Simulation summary

Calculations on an O atom (bonded to 1 Si at 1.64 Å and 2 Hf at 2.26 to 2.39 Å; 3.0 Å from the defect's centre; 1.4 Å into the amorphous HfO2 from the interface) at an O vacancy with added F (charge +1; 0.5 Å into the amorphous HfO2 from the interface) in a stack of HfO₂ on (001) silicon with PBEsol ΔSCF on HSE06 geometries (remark: atoms' shifts narrowly missed their lab check; one small model of the interface) yield a core-level O 1s binding-energy shift (relative to the same atom without the defect) of 0.28 eV, an initial-state part of the O 1s shift (relative to the same atom without the defect) of 0.31 eV and a final-state (screening) part of the O 1s shift (relative to the same atom without the defect) of -0.03 eV.

With HSE06 on r2SCAN geometries, we obtain for an O atom (bonded to 4 Zn; 2.55 Å from the defect) at an O vacancy with one H 2.3 Å away (charge -1; as H on metal; the missing O was bonded to 1 In and 3 Zn; the metals nearest to the vacant site are In at 1.5 Å, Zn at 1.7 Å, Zn at 1.9 Å, Zn at 2.4 Å and Zn at 3.4 Å) in non-crystalline In-Zn oxide of metal composition In:Zn = 1:1 (remark: such values missed their lab check; a learned potential made the glass; it may ionize in a larger cell; metals trap two of the electrons, and in HSE06 such forms are almost never as stable as charge +1) a quadrupole coupling C_Q of ¹⁷O of -1.92 MHz.

With rev-vdW-DF2, we obtain for SiH₂SiH₂* on Mo₃Si(110) (Si-terminated) with 17.7 F per nm² pre-adsorbed (1.35 nm² surface supercell) (remark: the surface itself rearranges; only a state on top of the layer, and a chemisorbed one may have been missed) a longest Si-H bond length within the adsorbate of 1.49 Å and a Si-Si bond length within the adsorbate of 2.18 Å.

Calculations on a free-standing (0001) film of 6 cation layers cut from hexagonal (P-3m1) La2O3 (indexed on a 3.9 × 3.9 × 6.1 Å cell, 2×2 cell, bare, doped with 1 Y for La per 53 Å² cell, dopants in the outermost cation layer) with one-shot HSE06 on r2SCAN+rVV10 orbitals and geometries (remark: not checked against measurements; the k-mesh can miss a band edge) yield an ionisation energy (face near the dopants) of 6.29 eV, an ionisation energy (far face) of 6.42 eV, an electron affinity (face near the dopants) of 1.04 eV, an electron affinity (far face) of 1.16 eV and a calculated band gap (counting any surface states) of 5.2 eV.

Calculations on one impact of a neutral 75 eV Ar atom on bare W(110) surface (target at 0 K, bombarded at normal incidence, line of incidence 0.87 Å from W in the surface plane and 0.84 Å from W 2.1 Å beneath it, depth zero at the highest host atom, negative on the vacuum side) with r2SCAN molecular dynamics (remark: one trajectory, not a mean) yield a depth of the projectile (at 0.7 fs) of -4.17 Å, a depth of the projectile (at 4.1 fs) of -3.52 Å, a depth of the projectile (at 7.5 fs) of -2.87 Å, a depth of the projectile (at 10.9 fs) of -2.22 Å, a depth of the projectile (at 14.4 fs) of -1.57 Å and a depth of the projectile (at 18.4 fs) of -0.95 Å.

Calculations on the reaction MoO2(acac)2(g) + 4/3 BH3(g) → Mo(s) + 4/3 BH2OC(CH3)(CHC(CH3)(O))(g) + 10/3 CO(g) + 3 H2(g) (acac: acetylacetonate) with RPBE//rev-vdW-DF2 (remark: this method missed its lab check, putting depositions too far uphill) yield an electronic reaction energy of 2.99 eV, a reaction free energy with each gas at 1 bar (200 °C) of -1.21 eV, a reaction free energy with each gas at 1 bar (300 °C) of -1.95 eV and a reaction free energy with each gas at 1 bar (400 °C) of -2.69 eV.

Calculations on the etch step ClF3(g) → ClF2 (on 2 N) + F (on 1 Si), with the surface's N-Si and N-Si parted (ClF3 breaking its Cl-F bond) on adsorbate-free β-Si₃N₄(10-10) (1.32 nm² supercell) with r2SCAN+rVV10 (remark: not checked against measurements) yield a reaction energy (from the separated reactants to the product) of -5.61 eV.

With HSE06 on r2SCAN geometries, we obtain for a Zn atom (bonded to 4 O; 3.66 Å from the defect) at an O vacancy holding one H (charge +1; as H on metal; the missing O was bonded to 1 Ga and 3 Zn; nearest metals Ga at 1.9 Å, Zn at 2.1 Å, Zn at 2.7 Å, Ga at 2.8 Å and Zn at 3.1 Å) in amorphous Ga-Zn oxide (Ga:Zn = 1:1) (remark: such values missed their lab check; a learned potential made the glass; the sign means little, as η is near 1) a quadrupole coupling C_Q of ⁶⁷Zn of 15.2 MHz.